* WNbO5 (No. 107), under an applied pressure of 8 GPa: r²SCAN average volume per atom 17.3 Å^3/atom
* Mo2W2S3Se5 (No. 8): PBE+D3(BJ) harmonic average of the effective mass of holes over crystal directions 0.822 m0
* tetragonal TiPbO3: GGA-PBE computed Eg^dir 2.222 eV
* zinc-blende FeN: GGA-PBEsol (remark: doubtful) average DOS within approximately ±0.2 eV of the Fermi level 0.684 states/eV per atom, average Fermi velocity 3.546 10⁵ m/s
* Ti2PbSrO6 (No. 123), in the SrCaTi2O6 lattice: PBE+U computed band gap 2.58 eV [measured: Pb0.5Sr0.5TiO3 (alloy): optical gap 3.55 eV (film)]
* AlGaNAs (No. 25), in the GaAlNP lattice: GGA-PBE ⟨dNN⟩ 2.074 Å, mean bond length between the As site and its 4 nearest neighbours 2.350 Å
* Si2GeN4 (No. 1), ε_[010] = -0.5%, uniaxial: HSE06@PBE computed band gap 5.27 eV
* BiSb3SeTe5 (No. 8), +1.2% isotropic strain within the (100) plane: PBE+D3(BJ) unit cell dimension a 19.68 Å, cell parameter along the b axis 4.307 Å, cell length c 7.472 Å, theoretical density 6.824 g/cm^3, ⟨dNN⟩ 2.983 Å, shortest Sb–X distance (X in the first shell) 2.823 Å